Computed values

When MgZnSSe (P-4m2, no. 115) (+2% biaxial strain in the (001) plane) is calculated with HSE06+BSE, the refractive index at 589 nm with excitons is 2.505.
When TiAlSb (P4/nmm, no. 129) (on the lattice of TiGaSb) is calculated with r²SCAN, the mean distance to the nearest neighbour is 2.728 Å and the mean distance from the Al site to its 8 nearest neighbours is 2.767 Å.
When ordered Sb1.5As2.5Ga (R3m, no. 160) is calculated with LDA, the density of states within about 0.2 eV of the Fermi level is 0.235 states/eV per atom.
We ran rev-vdW-DF2+SOC on TaSi2C3 (P3m1, no. 156) and found that its theoretical band gap is 0.0 eV.
When Ca4Au2BiP (P2/m, no. 10) is calculated with PET-OMat-S (machine-learned potential), the volume is 25 Å³ per atom.
When Li2AlIrO4 (P2/m) (+2% biaxial strain in the (100) plane) is calculated with r2SCAN+SOC, the theoretical smallest direct gap is 2.211 eV.
When Au2InAlS2Se2 (C2, no. 5) is calculated with r²SCAN (remark: without LO-TO splitting), the highest zone-center phonon frequency is 463 cm⁻¹.
When NbAl5 (P6_322, no. 182) is calculated with PBEsol (remark: without LO-TO splitting), the highest zone-center phonon frequency is 371 cm⁻¹.
When Ba2AlAu (P3m1) is calculated with SG4, the resistivity times mean free path, ρλ (in the basal plane) is 20.61 10⁻¹⁶ Ω m² and the resistivity times mean free path, ρλ (along c) is 27.83 10⁻¹⁶ Ω m².
We ran HSE06 on Ba2AuBi (Fm-3m) (on the lattice of Ba2AuSb) and found that its theoretical smallest direct gap is 1.165 eV.
We ran rVV10 on Hf2SnS3Se3 (P3m1, no. 156) (+3% biaxial strain in the (0001) plane, other dimensions held) (remark: without LO-TO splitting) and found that its highest zone-center phonon frequency is 304 cm⁻¹.
When K2CsNbO4 (I-4, no. 82) is calculated with PBEsol, the shear modulus (Hill average) is 8.96 GPa, the Young's modulus (Hill average) is 24.55 GPa, the elastic constant C11 is 39.18 GPa, the elastic constant C12 is 24.16 GPa and the elastic constant C13 is 27.75 GPa.
We ran PBEsol on InGa6P7 (Imm2, no. 44) (+0.8% biaxial strain in the (001) plane) and found that its energy relative to the unstrained cell is 1.072 meV/atom and its mean in-plane stress, positive in tension is 1.023 GPa.
We ran PBEsol on CsKBe2Br6 (Cm, no. 8) (+1.5% biaxial strain in the (100) plane, other dimensions held) and found that its theoretical smallest direct gap is 4.483 eV.
We ran optPBE-vdW on NaH4WNS4 (I-4, no. 82) and found that its hole mass (harmonic mean over directions) is 1.378 m_e.
We ran PBEsol on Mo3W5 (Pmm2) (on the lattice of Nb3W5) and found that its resistivity at 300 K is 19 μΩ cm.